We ran r²SCAN on MoIr2Zn2 [Cmmm, No. 65] and found that its average Bader charge of Mo is 0.98 e, its average Bader charge of Ir is -0.79 e and its average Bader charge of Zn is 0.30 e.

When SrAu [Cmcm] is calculated with r²SCAN, the average Bader charge of Sr is 1.36 e and the average Bader charge of Au is -1.36 e.

When cryolite-type sodium hexafluoroferrate is calculated with r²SCAN+U, the average Bader charge of Na is 0.91 e, the average Bader charge of Fe is 2.13 e and the average Bader charge of F is -0.81 e.

We ran r²SCAN on Pd5AuIn6 [Cmmm, No. 65] and found that its average Bader charge of Pd is -0.60 e, its average Bader charge of Au is -0.83 e and its average Bader charge of In is 0.64 e.

When Sr2CuTe2F2 [P-4m2, No. 115] is calculated with r²SCAN, the average Bader charge of Sr is 1.61 e, the average Bader charge of Cu is 0.23 e, the average Bader charge of Te is -0.85 e and the average Bader charge of F is -0.88 e.

We ran r²SCAN on Y2CoB10 [Pbam, No. 55] and found that its average Bader charge of Y is 1.93 e, its average Bader charge of Co is -0.02 e and its average Bader charge of B is -0.38 e.

We ran r²SCAN on YCo2Zn5 [Immm, No. 71] and found that its average Bader charge of Y is 1.67 e, its average Bader charge of Co is -0.58 e and its average Bader charge of Zn is -0.10 e.

We ran r²SCAN on V2CuAl [P4/mmm, No. 123] and found that its average Bader charge of V is 0.46 e, its average Bader charge of Cu is -1.43 e and its average Bader charge of Al is 0.51 e.